DFT results

Crystal & Symmetry & Functional & Shear modulus [GPa] & Young's modulus [GPa] \\
\hline
ScZr$_4$B$_4$C$_3$ & P$\bar{3}$m1 & r²SCAN & 192 & 445 \\